formula  symmetry  functional  remark  energy of mixing ΔE$_{mix}$ (reference states: PuZn$_2$ and PuGa$_2$, both in space group Fd$\bar{3}$m) [meV/atom]
PuZnGa  Imma  TM  doubtful: it includes the strain energy of another functional's geometry  -29.59
Pu$_2$Zn$_3$Ga  R$\bar{3}$m  HSE06 hybrid DFT  doubtful: it includes the strain energy of another functional's geometry  -25.30